DFT results

r²SCAN predicts that LiCa2NpO6 (R3) has an energy offset of the second conduction band from the first of 0.99 eV, an effective mass of a hole (m*h) of 3.9 m_e, a density of states effective mass of holes of 12 m_e, an effective valence band density of states (300 K) of 1e+21 per cm³ and a splitting of the top two valence bands of 0.02 eV. r²SCAN gives monoclinic Na2YNpO6 (sodium yttrium neptunium oxide) (P21/c) an energy offset of the second conduction band from the first of 0.00 eV, an effective mass of a hole (m*h) of 4.0 m_e, a density of states effective mass of holes of 8.2 m_e, an effective valence band density of states (300 K) of 5.9e+20 per cm³ and a splitting of the top two valence bands of 0.00 eV. r²SCAN predicts that tetragonal Cs2RbPaF8 (cesium rubidium protactinium fluoride) (I-4m2) has an energy offset of the second conduction band from the first of 0.00 eV, an effective mass of a hole (m*h) of 41 m_e, a density of states effective mass of holes of 27 m_e, an effective valence band density of states (300 K) of 3.5e+21 per cm³ and a splitting of the top two valence bands of 0.00 eV. r²SCAN predicts that trigonal CaLaNpO6 (calcium lanthanum neptunium oxide) (P-31c) has an energy offset of the second conduction band from the first of 0.00 eV, an effective mass of a hole (m*h) of 3.2 m_e, a density of states effective mass of holes of 3.7 m_e, an effective valence band density of states (300 K) of 1.8e+20 per cm³ and a splitting of the top two valence bands of 0.17 eV. r²SCAN predicts that monoclinic SrCeSiO5 (C2/c) has an energy offset of the second conduction band from the first of 0.00 eV, an effective mass of a hole (m*h) of 2.8 m_e, a density of states effective mass of holes of 4.7 m_e, an effective valence band density of states (300 K) of 2.6e+20 per cm³ and a splitting of the top two valence bands of 0.11 eV. r²SCAN gives cubic Ba2CePtO6 (barium cerium platinum oxide) (Fm-3m) an energy offset of the second conduction band from the first of 0.17 eV, an effective mass of a hole (m*h) of 1.9 m_e, a density of states effective mass of holes of 8.9 m_e, an effective valence band density of states (300 K) of 6.7e+20 per cm³ and a splitting of the top two valence bands of 0.00 eV. r²SCAN gives rhombohedral CsBe2ScF8 (cesium beryllium scandium fluoride) (R-3) an energy offset of the second conduction band from the first of 0.00 eV, an effective mass of a hole (m*h) of 29 m_e, a density of states effective mass of holes of 35 m_e, an effective valence band density of states (300 K) of 5.3e+21 per cm³ and a splitting of the top two valence bands of 0.00 eV.